{"formula": "rutile HfO₂", "xc": "DFT-HSE06", "magnetic moment [μB per atom]": 0.0}